Simulation summary

Cr3Hf2Ta3C8 (P2/m), +4.5% uniaxial strain along [001], other dimensions held
functional: PBEsol
remark: doubtful
total magnetic moment per atom: 0.30 μ_B/atom